{"formula": "BiCuIn2Sn", "sg": "P3m1, No. 156", "case": "on the lattice of AuIn2SnBi", "xc": "MACE-MPA-0 (machine-learned potential)", "remark": "without LO-TO splitting", "maximum zone-center phonon frequency (no LO-TO splitting) [cm⁻¹]": 112}
{"formula": "La4NiPt3Si4", "sg": "C2, No. 5", "xc": "DFT (PBEsol)", "lowest optical phonon frequency at Γ (imaginary shown as negative) [cm⁻¹]": 62.47}
{"formula": "Cd3S2Se4Zn3", "sg": "P3m1, No. 156", "case": "-0.8% uniaxial strain along [1-100]", "xc": "Stillinger-Weber (force field)", "total energy per atom referenced to zero strain [meV per atom]": 0.468, "uniaxial stress (tension positive) [GPa]": -0.760}
{"formula": "GeH3Na", "sg": "P21/m, No. 11", "xc": "PET-MAD-S 1.6 (machine-learned potential)", "mean atomic volume [Å3/atom]": 14.3}